First-principles data

DFT-r2SCAN run on BaSrGeAs2 (space group #4) finished: calculated E_g = 0.7 eV